Relaxed structures from a DFT study of Ti on Ga's site at the threading edge (a-type) dislocation in GaN (P63mc)

They can include metastable forms and reference structures, such as a clean host or a free molecule. Learned potentials proposed many of the starting structures, and made any amorphous part.

The defect in the dipole's cell (Ga339N340Ti, net moment 1 μB), relaxed in r2SCAN:
680
Lattice="27.1075 0 -0.0001 1.6682 27.6389 -0.0003 0 0 10.3674" pbc="T T T"
Ga 19.483 0.193 -0.001
Ga 16.124 0.285 -0.001
Ga 12.723 0.485 -0.001
Ga 2.535 0.558 -0.001
Ga 5.94 0.701 0
Ga 9.316 0.674 0
Ga 12.187 14.489 0.002
Ga 6.073 14.635 0.001
Ga 9.149 14.628 0.002
Ga 1.459 17.225 0
Ga 13.759 17.231 0.006
Ga 10.709 17.343 0.016
Ga 4.511 17.37 0.006
Ga 7.607 17.392 0.015
Ga 26.87 19.94 -0.001
Ga 15.447 19.965 0.003
Ga 2.866 20.088 0.003
Ga 12.371 20.116 0.015
Ga 5.999 20.18 0.014
Ga 21.132 22.32 0.04
Ga 24.72 22.528 0
Ga 17.57 22.564 0.002
Ga 28.108 22.722 -0.001
Ga 14.205 22.772 0.002
Ga 4.314 22.859 0.002
Ga 7.585 22.932 0.011
Ga 10.922 22.904 0.01
Ga 19.44 25.132 0.005
Ga 22.846 25.107 0.004
Ga 16.017 25.348 0.002
Ga 26.275 25.283 0.001
Ga 2.569 25.462 0.001
Ga 12.632 25.543 0.002
Ga 5.937 25.599 0.002
Ga 9.281 25.629 0.004
Ga 21.164 19.211 0.112
N 18.026 8.427 1.944
N 21.158 8.382 1.944
N 24.295 8.432 1.943
N 14.932 8.564 1.944
N 27.4 8.575 1.941
N 3.313 8.801 1.932
N 11.916 8.779 1.937
N 6.135 9.193 1.884
N 9.094 9.172 1.888
N 19.625 11.175 1.936
N 22.693 11.174 1.935
N 16.586 11.307 1.939
N 25.738 11.306 1.936
N 1.624 11.538 1.936
N 13.597 11.53 1.939
N 4.562 11.829 1.922
N 10.665 11.816 1.925
N 7.617 11.941 1.919
N 21.158 13.92 1.923
N 18.143 14.033 1.929
N 24.177 14.022 1.927
N 15.174 14.287 1.94
N 27.149 14.282 1.936
N 3.021 14.524 1.936
N 12.199 14.521 1.939
N 6.072 14.659 1.936
N 9.157 14.658 1.938
N 19.673 16.715 1.911
N 22.644 16.699 1.908
N 16.75 17.038 1.936
N 25.568 17.02 1.932
N 1.457 17.244 1.94
N 13.757 17.255 1.945
N 4.515 17.385 1.946
N 7.613 17.431 1.95
N 10.708 17.388 1.95
N 21.165 19.482 1.913
N 18.416 19.777 1.928
N 23.9 19.753 1.924
N 26.894 19.95 1.937
N 15.42 19.976 1.942
N 2.883 20.088 1.947
N 9.193 20.172 1.917
N 19.483 0.169 1.966
N 22.837 0.203 1.965
N 16.125 0.257 1.966
N 26.235 0.345 1.962
N 12.723 0.449 1.966
N 2.536 0.519 1.963
N 9.316 0.645 1.97
N 5.94 0.672 1.97
N 17.842 2.917 1.96
N 21.154 2.889 1.959
N 24.483 2.948 1.958
N 14.501 3.033 1.962
N 0.748 3.084 1.959
N 11.099 3.233 1.967
N 4.166 3.272 1.965
N 7.635 3.447 1.981
N 19.529 5.625 1.953
N 22.786 5.632 1.953
N 16.268 5.697 1.956
N 26.064 5.717 1.954
N 12.97 5.849 1.96
N 2.279 5.878 1.957
N 9.571 6.122 1.97
N 5.69 6.152 1.968
N 12.333 20.108 1.953
N 6.032 20.167 1.954
N 21.132 22.314 2.001
N 17.559 22.54 1.967
N 24.729 22.503 1.964
N 14.185 22.747 1.961
N 28.121 22.698 1.957
N 4.33 22.833 1.959
N 7.613 22.893 1.962
N 10.89 22.866 1.962
N 19.439 25.109 1.975
N 22.846 25.083 1.975
N 26.279 25.248 1.965
N 16.012 25.314 1.967
N 2.575 25.426 1.961
N 12.624 25.509 1.965
N 5.943 25.564 1.964
N 9.28 25.597 1.967
Ga 19.492 2.02 2.59
Ga 16.151 2.107 2.59
Ga 22.827 2.051 2.589
Ga 26.196 2.183 2.59
Ga 12.763 2.298 2.592
Ga 2.493 2.362 2.592
Ga 5.926 2.538 2.596
Ga 9.336 2.512 2.596
Ga 21.158 4.731 2.588
Ga 17.881 4.76 2.588
Ga 24.444 4.788 2.587
Ga 0.657 4.92 2.587
Ga 14.583 4.875 2.588
Ga 4.05 5.113 2.591
Ga 11.21 5.077 2.592
Ga 7.645 5.32 2.631
Ga 16.432 7.535 2.591
Ga 19.578 7.464 2.589
Ga 22.742 7.47 2.588
Ga 25.896 7.553 2.589
Ga 1.897 7.699 2.589
Ga 13.334 7.674 2.591
Ga 4.906 7.91 2.587
Ga 10.322 7.887 2.59
Ga 21.159 10.213 2.588
Ga 18.069 10.26 2.59
Ga 24.252 10.264 2.588
Ga 15.022 10.401 2.591
Ga 27.307 10.412 2.588
Ga 3.194 10.637 2.585
Ga 12.031 10.618 2.588
Ga 6.113 10.975 2.586
Ga 9.111 10.96 2.587
Ga 19.623 12.996 2.586
Ga 22.694 12.995 2.585
Ga 16.591 13.138 2.588
Ga 25.733 13.135 2.586
Ga 1.604 13.378 2.586
Ga 13.617 13.371 2.589
Ga 4.576 13.635 2.591
Ga 10.645 13.623 2.594
Ga 7.612 13.733 2.593
Ga 21.156 15.723 2.578
Ga 24.19 15.838 2.58
Ga 18.13 15.851 2.582
Ga 15.192 16.13 2.589
Ga 27.133 16.123 2.585
Ga 3.017 16.348 2.592
Ga 12.205 16.342 2.599
Ga 6.066 16.47 2.599
Ga 9.151 16.467 2.603
Ga 19.713 18.524 2.564
Ga 22.606 18.503 2.561
Ga 16.856 18.884 2.588
Ga 25.462 18.862 2.584
Ga 1.368 19.078 2.59
Ga 13.849 19.088 2.597
Ga 4.465 19.211 2.597
Ga 7.591 19.248 2.605
Ga 10.768 19.206 2.605
Ga 19.217 21.494 2.577
Ga 23.071 21.46 2.576
Ga 15.808 21.784 2.583
Ga 26.492 21.75 2.579
Ga 2.703 21.913 2.588
Ga 12.511 21.941 2.596
Ga 5.977 22.003 2.598
Ga 9.243 22.036 2.6
Ga 21.139 24.18 2.591
Ga 24.604 24.332 2.588
Ga 17.679 24.374 2.589
Ga 28.02 24.526 2.589
Ga 14.278 24.586 2.591
Ga 4.283 24.672 2.592
Ga 7.614 24.744 2.595
Ga 10.935 24.717 2.595
Ga 22.831 26.944 2.59
Ga 19.459 26.971 2.591
Ga 26.232 27.087 2.59
Ga 16.056 27.161 2.591
Ga 2.533 27.263 2.591
Ga 5.931 27.415 2.592
Ga 12.654 27.362 2.592
Ga 9.291 27.455 2.593
Ga 7.607 8.429 2.706
N 21.159 4.747 4.545
N 17.884 4.775 4.547
N 24.442 4.806 4.545
N 0.652 4.942 4.546
N 14.588 4.893 4.549
N 16.44 7.532 4.535
N 19.58 7.465 4.536
N 22.74 7.473 4.535
N 25.889 7.552 4.533
N 1.878 7.69 4.528
N 13.352 7.664 4.531
N 4.871 7.886 4.517
N 10.355 7.862 4.521
N 7.605 8.16 4.506
N 18.063 10.249 4.531
N 21.159 10.206 4.53
N 24.257 10.255 4.529
N 15.014 10.384 4.532
N 27.315 10.395 4.528
N 3.203 10.62 4.525
N 12.021 10.601 4.529
N 6.127 10.942 4.503
N 9.098 10.925 4.506
N 19.615 12.98 4.522
N 22.7 12.98 4.521
N 16.572 13.117 4.527
N 25.75 13.115 4.524
N 1.623 13.358 4.528
N 13.597 13.351 4.532
N 4.594 13.618 4.524
N 10.629 13.607 4.527
N 7.613 13.72 4.522
N 21.154 15.698 4.506
N 18.107 15.822 4.514
N 24.21 15.81 4.511
N 15.174 16.108 4.532
N 27.148 16.101 4.528
N 3.033 16.334 4.533
N 12.186 16.332 4.538
N 6.079 16.465 4.537
N 9.146 16.463 4.539
N 22.637 18.447 4.475
N 19.677 18.467 4.478
N 25.459 18.838 4.524
N 16.854 18.859 4.529
N 1.373 19.064 4.537
N 13.838 19.075 4.543
N 4.477 19.207 4.544
N 10.743 19.213 4.545
N 7.616 19.259 4.545
N 19.492 2.042 4.554
N 16.149 2.131 4.555
N 22.829 2.076 4.552
N 26.198 2.214 4.551
N 12.76 2.326 4.558
N 2.494 2.393 4.556
N 9.333 2.531 4.567
N 5.926 2.557 4.566
N 4.045 5.137 4.555
N 11.213 5.1 4.557
N 7.64 5.326 4.592
N 19.197 21.517 4.562
N 23.086 21.488 4.56
N 15.801 21.79 4.555
N 26.495 21.761 4.551
N 2.708 21.922 4.551
N 12.503 21.942 4.556
N 5.986 22.007 4.554
N 9.243 22.012 4.551
N 21.138 24.192 4.573
N 17.673 24.406 4.56
N 24.607 24.368 4.558
N 14.271 24.607 4.557
N 28.025 24.555 4.553
N 4.289 24.692 4.554
N 10.93 24.722 4.557
N 7.618 24.75 4.556
N 19.457 26.994 4.561
N 22.832 26.968 4.56
N 26.237 27.121 4.555
N 16.05 27.19 4.558
N 2.538 27.295 4.554
N 5.935 27.437 4.558
N 12.648 27.383 4.559
N 9.29 27.47 4.559
Ga 19.482 0.193 5.183
Ga 22.838 0.232 5.182
Ga 16.123 0.285 5.183
Ga 26.234 0.382 5.182
Ga 12.722 0.484 5.183
Ga 2.536 0.557 5.183
Ga 5.94 0.7 5.183
Ga 9.316 0.673 5.184
Ga 17.842 2.937 5.18
Ga 21.155 2.909 5.179
Ga 24.483 2.974 5.179
Ga 0.747 3.117 5.179
Ga 14.501 3.059 5.179
Ga 4.166 3.31 5.179
Ga 11.098 3.267 5.18
Ga 7.634 3.461 5.182
Ga 19.531 5.633 5.177
Ga 22.786 5.642 5.176
Ga 16.272 5.704 5.176
Ga 26.061 5.729 5.174
Ga 2.276 5.89 5.169
Ga 12.973 5.856 5.171
Ga 9.561 6.143 5.168
Ga 5.7 6.179 5.167
Ga 18.027 8.418 5.18
Ga 21.159 8.377 5.179
Ga 24.295 8.425 5.178
Ga 14.935 8.545 5.181
Ga 27.397 8.56 5.178
Ga 3.307 8.776 5.176
Ga 11.921 8.751 5.179
Ga 6.163 9.135 5.155
Ga 9.06 9.112 5.158
Ga 19.622 11.161 5.18
Ga 22.697 11.16 5.179
Ga 16.577 11.286 5.181
Ga 25.748 11.287 5.179
Ga 1.633 11.513 5.177
Ga 13.587 11.502 5.18
Ga 4.578 11.798 5.175
Ga 10.646 11.782 5.177
Ga 7.615 11.911 5.175
Ga 21.158 13.899 5.178
Ga 18.13 14.008 5.179
Ga 24.191 14 5.178
Ga 15.162 14.26 5.18
Ga 27.162 14.258 5.177
Ga 3.034 14.5 5.181
Ga 12.186 14.493 5.185
Ga 6.075 14.638 5.184
Ga 9.15 14.634 5.186
Ga 19.662 16.675 5.176
Ga 22.656 16.661 5.174
Ga 16.746 17.016 5.179
Ga 25.574 17 5.176
Ga 1.459 17.226 5.183
Ga 13.757 17.232 5.187
Ga 4.513 17.371 5.188
Ga 7.611 17.418 5.188
Ga 10.706 17.37 5.189
Ga 23.865 19.729 5.178
Ga 18.452 19.752 5.181
Ga 26.87 19.94 5.182
Ga 15.445 19.965 5.186
Ga 2.869 20.087 5.186
Ga 12.349 20.107 5.188
Ga 6.022 20.172 5.187
Ga 9.194 20.177 5.186
Ga 21.131 22.32 5.223
Ga 24.721 22.528 5.184
Ga 17.569 22.564 5.186
Ga 28.109 22.722 5.182
Ga 14.199 22.769 5.185
Ga 4.32 22.857 5.185
Ga 7.607 22.916 5.184
Ga 10.899 22.887 5.184
Ga 19.44 25.132 5.189
Ga 22.846 25.107 5.188
Ga 16.016 25.347 5.186
Ga 26.276 25.283 5.185
Ga 2.57 25.461 5.184
Ga 12.628 25.539 5.185
Ga 5.94 25.595 5.185
Ga 9.281 25.627 5.186
Ga 21.164 19.211 5.296
N 19.483 0.169 7.15
N 22.837 0.203 7.148
N 26.235 0.345 7.146
N 12.723 0.449 7.15
N 2.536 0.519 7.147
N 17.842 2.917 7.143
N 21.154 2.889 7.142
N 24.483 2.948 7.142
N 14.501 3.033 7.145
N 0.748 3.085 7.143
N 4.166 3.272 7.149
N 19.529 5.625 7.137
N 22.786 5.632 7.136
N 16.268 5.697 7.139
N 26.064 5.717 7.137
N 12.97 5.849 7.144
N 2.279 5.878 7.141
N 18.026 8.427 7.128
N 21.158 8.382 7.127
N 24.295 8.432 7.127
N 14.932 8.564 7.128
N 27.4 8.575 7.125
N 3.313 8.801 7.116
N 11.916 8.779 7.12
N 6.135 9.193 7.068
N 9.094 9.172 7.072
N 19.625 11.175 7.119
N 22.693 11.174 7.118
N 16.586 11.307 7.122
N 25.738 11.306 7.12
N 1.624 11.538 7.12
N 13.597 11.53 7.123
N 4.562 11.829 7.106
N 10.665 11.816 7.109
N 7.617 11.941 7.103
N 21.158 13.92 7.107
N 18.143 14.032 7.113
N 24.177 14.022 7.11
N 15.174 14.287 7.123
N 27.149 14.282 7.119
N 3.021 14.524 7.119
N 12.199 14.521 7.124
N 6.072 14.659 7.121
N 9.157 14.658 7.122
N 19.674 16.715 7.095
N 22.644 16.699 7.092
N 16.75 17.038 7.12
N 25.568 17.02 7.116
N 1.457 17.244 7.123
N 13.758 17.255 7.129
N 4.514 17.385 7.129
N 7.613 17.432 7.134
N 10.708 17.389 7.134
N 21.165 19.482 7.097
N 18.417 19.777 7.112
N 23.9 19.753 7.108
N 26.893 19.95 7.121
N 15.42 19.976 7.127
N 2.883 20.088 7.131
N 12.333 20.108 7.137
N 6.03 20.167 7.139
N 9.192 20.175 7.145
N 24.729 22.503 7.148
N 14.185 22.747 7.145
N 28.121 22.698 7.141
N 4.33 22.834 7.143
N 7.613 22.894 7.146
N 10.889 22.866 7.147
N 26.279 25.248 7.148
N 2.575 25.426 7.145
N 12.624 25.509 7.15
N 5.943 25.564 7.148
N 16.125 0.257 7.15
N 9.316 0.645 7.154
N 5.941 0.672 7.154
N 11.099 3.234 7.15
N 7.635 3.447 7.164
N 9.571 6.122 7.154
N 5.69 6.152 7.152
N 21.132 22.314 7.185
N 17.559 22.54 7.15
N 19.439 25.109 7.159
N 22.846 25.083 7.158
N 16.012 25.314 7.151
N 9.28 25.598 7.15
Ga 19.713 18.524 7.747
Ga 22.606 18.503 7.745
Ga 9.243 22.023 7.747
Ga 19.492 2.02 7.774
Ga 16.151 2.107 7.774
Ga 22.827 2.051 7.773
Ga 26.196 2.183 7.774
Ga 12.763 2.298 7.776
Ga 2.493 2.362 7.776
Ga 5.926 2.538 7.779
Ga 9.336 2.512 7.78
Ga 21.158 4.731 7.772
Ga 17.881 4.76 7.772
Ga 24.444 4.788 7.771
Ga 0.657 4.92 7.771
Ga 14.583 4.875 7.772
Ga 4.05 5.113 7.774
Ga 11.21 5.077 7.776
Ga 7.645 5.32 7.814
Ga 16.432 7.535 7.774
Ga 19.578 7.464 7.773
Ga 22.742 7.47 7.772
Ga 25.896 7.553 7.772
Ga 1.897 7.699 7.773
Ga 13.334 7.674 7.775
Ga 4.906 7.91 7.771
Ga 10.322 7.887 7.774
Ga 21.159 10.213 7.772
Ga 18.069 10.26 7.773
Ga 24.252 10.264 7.772
Ga 15.022 10.401 7.774
Ga 27.307 10.412 7.772
Ga 3.194 10.637 7.769
Ga 12.031 10.618 7.771
Ga 6.113 10.975 7.769
Ga 9.111 10.96 7.771
Ga 19.624 12.996 7.769
Ga 22.694 12.995 7.768
Ga 16.591 13.138 7.772
Ga 25.733 13.135 7.769
Ga 1.604 13.378 7.769
Ga 13.617 13.371 7.772
Ga 4.576 13.635 7.774
Ga 10.645 13.623 7.776
Ga 7.612 13.734 7.775
Ga 21.156 15.723 7.762
Ga 24.19 15.838 7.764
Ga 18.13 15.851 7.766
Ga 15.192 16.13 7.772
Ga 27.133 16.123 7.769
Ga 3.017 16.348 7.775
Ga 12.204 16.344 7.776
Ga 6.067 16.472 7.777
Ga 9.151 16.469 7.778
Ga 16.856 18.884 7.771
Ga 25.462 18.862 7.768
Ga 1.369 19.078 7.773
Ga 13.847 19.089 7.775
Ga 4.467 19.211 7.775
Ga 10.756 19.214 7.751
Ga 7.603 19.256 7.752
Ga 19.217 21.495 7.76
Ga 23.071 21.46 7.759
Ga 15.808 21.784 7.765
Ga 26.492 21.75 7.763
Ga 2.704 21.913 7.77
Ga 12.51 21.94 7.77
Ga 5.978 22.003 7.773
Ga 21.139 24.18 7.775
Ga 24.604 24.332 7.772
Ga 17.679 24.374 7.772
Ga 28.02 24.526 7.772
Ga 14.278 24.586 7.773
Ga 4.284 24.672 7.774
Ga 7.615 24.742 7.773
Ga 10.934 24.715 7.773
Ga 22.831 26.944 7.774
Ga 19.459 26.971 7.774
Ga 26.232 27.087 7.774
Ga 16.056 27.161 7.775
Ga 2.533 27.263 7.774
Ga 5.931 27.415 7.774
Ga 12.654 27.362 7.775
Ga 9.291 27.455 7.776
Ga 7.607 8.43 7.889
N 19.492 2.042 9.738
N 16.149 2.131 9.738
N 22.829 2.076 9.736
N 26.198 2.215 9.735
N 12.76 2.326 9.741
N 2.494 2.393 9.739
N 5.926 2.557 9.75
N 21.159 4.747 9.729
N 17.884 4.775 9.73
N 24.442 4.807 9.728
N 0.652 4.942 9.73
N 14.588 4.893 9.732
N 4.045 5.137 9.739
N 11.213 5.1 9.741
N 16.44 7.532 9.719
N 19.58 7.465 9.72
N 22.74 7.473 9.719
N 25.889 7.552 9.717
N 1.878 7.69 9.711
N 13.352 7.664 9.715
N 4.871 7.886 9.7
N 10.355 7.862 9.704
N 7.605 8.16 9.689
N 18.063 10.249 9.714
N 21.159 10.206 9.713
N 24.257 10.255 9.713
N 15.014 10.384 9.715
N 27.315 10.395 9.712
N 3.203 10.62 9.709
N 12.022 10.601 9.712
N 6.126 10.942 9.687
N 9.098 10.925 9.69
N 19.615 12.98 9.706
N 22.7 12.98 9.705
N 16.572 13.117 9.71
N 25.75 13.115 9.707
N 1.622 13.358 9.712
N 13.598 13.351 9.716
N 4.593 13.618 9.707
N 10.63 13.606 9.71
N 7.612 13.72 9.705
N 21.154 15.698 9.69
N 18.107 15.822 9.698
N 24.21 15.81 9.695
N 15.174 16.108 9.716
N 27.147 16.101 9.711
N 3.033 16.334 9.716
N 12.188 16.332 9.719
N 6.076 16.465 9.718
N 9.146 16.462 9.72
N 22.637 18.447 9.658
N 19.677 18.467 9.662
N 25.459 18.838 9.708
N 16.853 18.858 9.712
N 1.373 19.063 9.72
N 13.836 19.074 9.725
N 4.479 19.206 9.726
N 10.733 19.215 9.736
N 7.624 19.261 9.735
N 19.197 21.517 9.746
N 23.086 21.488 9.744
N 15.801 21.79 9.738
N 26.495 21.761 9.734
N 2.708 21.921 9.734
N 12.504 21.943 9.737
N 5.985 22.006 9.735
N 9.243 22.005 9.74
N 17.673 24.406 9.743
N 24.608 24.368 9.741
N 14.271 24.607 9.74
N 28.025 24.555 9.737
N 4.29 24.692 9.738
N 10.93 24.724 9.739
N 7.619 24.751 9.738
N 19.457 26.994 9.745
N 22.832 26.968 9.744
N 26.237 27.121 9.738
N 16.05 27.191 9.741
N 2.538 27.296 9.738
N 5.935 27.437 9.741
N 12.647 27.384 9.742
N 9.29 27.47 9.743
N 9.333 2.531 9.751
N 7.64 5.326 9.775
N 21.138 24.192 9.757
Ga 6.163 9.135 10.339
Ga 9.06 9.112 10.341
Ga 22.838 0.232 10.366
Ga 26.234 0.382 10.366
Ga 17.842 2.937 10.363
Ga 21.155 2.909 10.363
Ga 24.483 2.974 10.362
Ga 0.747 3.117 10.362
Ga 14.501 3.059 10.363
Ga 4.166 3.31 10.363
Ga 11.098 3.268 10.363
Ga 7.634 3.462 10.366
Ga 19.531 5.633 10.361
Ga 22.786 5.642 10.36
Ga 16.272 5.704 10.36
Ga 26.061 5.729 10.358
Ga 2.276 5.89 10.353
Ga 12.973 5.856 10.355
Ga 9.561 6.143 10.352
Ga 5.7 6.179 10.351
Ga 18.027 8.418 10.363
Ga 21.159 8.377 10.362
Ga 24.295 8.425 10.362
Ga 14.935 8.545 10.364
Ga 27.397 8.56 10.362
Ga 3.307 8.776 10.36
Ga 11.921 8.751 10.363
Ga 19.622 11.16 10.364
Ga 22.697 11.16 10.363
Ga 16.577 11.285 10.365
Ga 25.748 11.287 10.362
Ga 1.633 11.513 10.361
Ga 13.588 11.501 10.364
Ga 4.578 11.797 10.359
Ga 10.646 11.781 10.361
Ga 7.615 11.91 10.358
Ga 21.158 13.899 10.361
Ga 18.13 14.008 10.363
Ga 24.191 14 10.361
Ga 15.162 14.26 10.364
Ga 27.162 14.258 10.36
Ga 3.033 14.5 10.365
Ga 19.662 16.675 10.359
Ga 22.656 16.661 10.358
Ga 16.746 17.015 10.363
Ga 25.574 17 10.359
Ga 23.865 19.729 10.362
Ga 18.452 19.751 10.365
Ti 9.195 20.178 10.355
